Computed values

## RbC (Immm)
PET-OMat-S (machine-learned potential) results
V/N: 31 Å³/atom

## Ti2NiAl3 (R-3m)
LDA results
heat of formation: -0.5 eV/atom

## Hg4Cu (I4/mmm)
BEEF-vdW results
remark: doubtful: it relaxed to a cell whose proportions differ from the given one's by over 8%
density of states within about 0.2 eV of the Fermi energy: 0.316 states/eV per atom

## Rb2LiScF6 (Fm-3m)
PBEsol results
computed Eg: 7.0 eV

## MgZnGeS4 (I-4), +2.4% strain along [110], no Poisson relaxation
PBEsol results
computed smallest direct gap: 2.194 eV

## ordered LaRuGe0.5Si0.5 (P4mm), under 4 GPa pressure
PBEsol results
V/N: 20 Å³/atom

## ordered HgS0.875Se0.125 (P3m1)
r2SCAN results
heat of formation: -0.2 eV/atom

## B2Al2NAs2P (P1)
SCAN results
remark: doubtful: it includes the strain energy of another functional's geometry
heat of formation: -0.4 eV/atom

## SrMgZnIn2 (I-4m2)
v2-sregTM results
computed Eg: 0.0 eV

## In2PSb (R3m)
MACE-MPA-0 (machine-learned potential) results
remark: without LO-TO splitting
maximum zone-center phonon frequency (no LO-TO splitting): 277 1/cm

## Ga2Al4N3As3 (Pmm2)
r2SCAN results
density of states within about 0.4 eV of the Fermi energy: 0.059 states/eV per atom

## ordered KLiCdSe1.5S0.5 (C2)
mBEEF results
remark: doubtful: it includes the strain energy of another functional's geometry
heat of formation: -1.2 eV/atom

## BaMg2SbBi (P3m1)
LDA results
heat of formation: -0.7 eV/atom

## NbWAl (Fmm2)
HSE06 results
V/N: 16 Å³/atom

## LaYO2Te (I4mm)
sX-LDA results
computed Eg: 2.0 eV

## ordered Ga0.75Al0.25P0.25As0.75 (P3m1), biaxially strained by +2% in the (0001) plane
PET-OMat-S+D3(BJ) (machine-learned potential) results
remark: without LO-TO splitting
maximum zone-center phonon frequency (no LO-TO splitting): 368 1/cm

## SrCuIn3 (I4mm)
PBEsol results
ρλ figure of merit for basal-plane transport: 12.62 10⁻¹⁶ Ω m²
out-of-plane (c-axis) ρλ product: 14.54 10⁻¹⁶ Ω m²
Poisson's ratio from the Hill-averaged bulk and shear moduli: 0.291
aggregate compressional wave velocity VP: 3.622 km s⁻¹
transverse sound velocity vt of the polycrystalline aggregate: 1.966 km s⁻¹
Debye temperature ΘD from the average sound velocity: 225.8 K

## FeCo2PdN (P4/mmm)
r2SCAN+rVV10 results
V/N: 11 Å³/atom

## CaTlSbBr2F4 (C2)
PBEsol results
V/N: 24 Å³/atom

## Fe4Ag5 (I4/mmm), cell parameters taken from Fe4Pt5
PBEsol results
lowest optical phonon frequency at Γ (imaginary shown as negative): 85.72 1/cm

## PtCdAg2 (P4mm)
PBEsol results
density of states within about 0.2 eV of the Fermi energy: 0.283 states/eV per atom
⟨vF⟩: 10.18 10⁵ m/s
Voigt–Reuss–Hill shear modulus: 43.09 GPa
E_VRH: 116.8 GPa
elastic constant C11: 203.2 GPa
elastic constant C12: 80.67 GPa

## Na2HgGeSSe3 (Cm)
LDA results
remark: doubtful: the gap is so narrow that the bands may be inverted
me*: 0.13 m_0

## Ba2TlTaO6 (Fm-3m)
PET-MAD-S 1.6 (machine-learned potential) results
V/N: 15 Å³/atom

## MgCu2Ga (P4/mmm)
AM05 results
V/N: 14 Å³/atom